First-principles data

hexagonal Sn₅W₈O₂₂ (space group P6₃/m, hexagonal), S dopant on an O site (S_{O}), crystallographic site 2a located at 0, 0, 0.25; r²SCAN with HSE06 band edges; no. of unpaired electrons for defect charge +2 0.00; no. of unpaired electrons for defect charge +1 1; no. of unpaired electrons for defect charge 0 0.00
CaFe2O4-type strontium indate, N dopant on an O site (N_{O}), 4c (0.29, 0.25, 0.83); r²SCAN with HSE06 band edges (remark: further charges may be stable); PL FWHM (300 K, hole capture, initial charge -1) 0.49 eV
tetragonal SrNiSn₃ (space group I4mm, tetragonal), (101) surface plane, terminated by Sn over Ni; r2SCAN meta-GGA; workfunction 4.55 eV
orthorhombic Al₄SnO₇ (space group Pmn2₁, orthorhombic), (100) surface plane, terminated by SnO over AlO, from the bulk band edges; r2SCAN meta-GGA; electron affinity χ 2.17 eV
tetragonal Y₃Si₆N₁₁ (space group P4bm, tetragonal), (100) surface plane, terminated by N over Si; r2SCAN meta-GGA; ESS − EV (filled surface states) 0.21 eV; onset of empty surface states below the bulk CB edge 0.87 eV; direction-averaged surface stress (tensile positive) -0.3 N/m
ZrS₁.₇₄₄O₀.₂₅₆ (space group P3̄m1, trigonal), random solid solution; r²SCAN+rVV10; formation energy from the elements -2.00 eV atom⁻¹
monoclinic Ga₇BN₈ (space group Cm, monoclinic), Si dopant on a Ga site (Si_{Ga}), crystallographic site 2a located at 0.52, 0, 0.0; r²SCAN with HSE06 band edges; (0/+) charge transition level above the VBM 3.37 eV; (0/+) charge transition level below the CBM 0.03 eV
monoclinic Sr₇Os₄O₁₉ (space group C2/m, monoclinic), (100) surface plane, terminated by 2 O over Sr; r2SCAN meta-GGA; m_loc of the uppermost Os sites 0.41 μ_B
orthorhombic chromium arsenate (CrAsO₄) (space group Imma, orthorhombic), (100) surface plane, terminated by O (out of 3 O) over CrAsO₂, from the bulk band edges; HSE06 hybrid DFT; ionization potential 9.52 eV
quadruple perovskite CaCu3Mn4O12 (space group Im-3); r2SCAN meta-GGA; μ0M 0.57 T
triclinic AgBi₃O₂(PO₄)₂ (space group P1, triclinic), (001) surface plane, terminated by O over BiO, from the bulk band edges; r2SCAN meta-GGA; electron affinity χ 3.59 eV
orthorhombic K₃NbSe₄ (space group Pnma, orthorhombic), Br dopant on a Se site (Br_{Se}), 8d: 0.17, 0.57, 0.95; r²SCAN+rVV10 with HSE06 band edges (remark: further charges may be stable); (0/+) charge transition level above the VBM 1.75 eV; (0/+) charge transition level below the CBM 0.91 eV